Simulation summary

When orthorhombic HfZr2N (Immm, #71) (ε_biax = +0.75% in the (001) plane) is calculated with PET-OMat-S (machine-learned potential), the volume is 18.3 Å³/atom. When monoclinic Sc6GeTe3Se2 (C2/m, #12) is calculated with r²SCAN, the volume is 23.0 Å³/atom. We ran r²SCAN on Ti2GaC MAX phase (ε_biax = +1.5% in the (11-20) plane) and found that its volume is 14.0 Å³/atom. When hexagonal Co3Si (P6_3/mmc, #194) (uniaxial strain ∥ [1-100]: +3%) is calculated with GGA-PBEsol, the volume is 10.2 Å³/atom.